First-principles data

When a fluorine atom occupying an oxygen lattice site in TiHfO₄ in P1̄ (Wyckoff 2i, x = 0.22, y = 0.08, z = 0.88, growth conditions giving the defect its lowest formation energy) is calculated with r2SCAN with HSE06 band edges, the formation energy with Fermi level at valence band top (charge +1) is -3.55 eV and the formation energy with Fermi level at valence band top (charge 0) is 0.36 eV.